DFT results

A struck Sb lattice atom in GaSb (F$\bar{4}$3m, cubic) (PKA coordinated by 4 Ga, 144-atom supercell, 0 K, recoil direction [-0.2 -1 -0.57], 29° from the direction to a bonded neighbor, impact parameter 1.3 Å with the Ga atom 2.3 Å ahead) was studied in r²SCAN molecular dynamics (remark: not checked against measurements; from the kinematics of one head-on collision with a free atom), where its minimum hydrogen ion kinetic energy to reach the recoil threshold for any stable defect equals 421 eV, its minimum helium ion kinetic energy to reach the recoil threshold for any stable defect equals 111 eV, its minimum boron ion kinetic energy to reach the recoil threshold for any stable defect equals 45.7 eV, its minimum fluorine ion kinetic energy to reach the recoil threshold for any stable defect equals 29.3 eV, its minimum argon ion kinetic energy to reach the recoil threshold for any stable defect equals 18.4 eV and its minimum arsenic ion kinetic energy to reach the recoil threshold for any stable defect equals 14.5 eV.